Task: estimate the r2SCAN result for Sr2ScTeO6 (#148).
Answer: Re(ε) at 633 nm 3.4 and dielectric loss factor ε″ at 633 nm wavelength 0.07

Q: What does r²SCAN+U give for BaNd2CoO5 (#71)?
A: The Ba 5p orbital occupancy per atom is 5.9, the normalized first moment of the occupied Ba 5p projected density of states about the VBM is -12.35 eV, the Nd 5d orbital occupancy per atom is 1.3, the normalized first moment of the occupied Nd 5d projected density of states about the VBM is -3.12 eV, the Co 3d orbital occupancy per atom is 7.2 and the normalized first moment of the occupied Co 3d projected density of states about the VBM is -2.86 eV.

Q: What does r²SCAN+rVV10 give for CmTc2O8 (P-3m1)?
A: The heat of formation is -1.97 eV atom⁻¹.

Task: estimate the r2SCAN result for BaPtGeSi2 (#107).
Answer: calculated energy gap including spin-orbit interaction 0.00 eV

Task: estimate the r²SCAN+rVV10 result for Cs2Au2VTe4 (#21).
Answer: ρ × λ (worst axis) 541 ×10⁻¹⁶ Ω m² and current spin polarization 100 %

Task: estimate the r²SCAN+rVV10 result for Sn3S2Cl2 (#12).
Answer: hole effective mass at 31° from the normal to the ab plane 0.17 m0, effective mass of holes in the b direction 1.1 m0 and hole mass mh at 12 degrees from [10−1] 2.3 m0

Q: What does r²SCAN+rVV10 give for Mg2In2Bi (#2)?
A: The shear modulus is 8.5 GPa, the Young's modulus is 24.1 GPa, the Poisson's ratio is 0.41, the density is 6.50 g/cc, the bulk modulus B is 44.2 GPa and the universal anisotropy factor AU is 4.8.

Task: estimate the r²SCAN+rVV10 result for LaY2As3 (#164).
Answer: volume-specific absorption cross-section σ_abs/V of a small sphere in H₂O (400–700 nm) 11 μm²/μm³ and volume-specific absorption cross-section σ_abs/V of a small sphere in H₂O (700–1350 nm) 4.3 μm²/μm³

Task: estimate the r2SCAN result for Li4GeS4 (lithium orthothiogermanate) (#62).
Answer: stiffness matrix element C44 19.3 GPa, stiffness matrix element C55 19.2 GPa and stiffness matrix element C66 11.9 GPa

Q: What does r2SCAN give for Hf4ZrN4 (#87)?
A: The ρ × λ (worst axis) is 15.5 ×10⁻¹⁶ Ω m².

Task: estimate the r²SCAN+rVV10 result for CsAsCl4 (#4).
Answer: energy spacing of the two uppermost valence bands 0.00 eV

Task: estimate the r2SCAN result for Ca2Al (#12).
Answer: heat of formation -0.17 eV atom⁻¹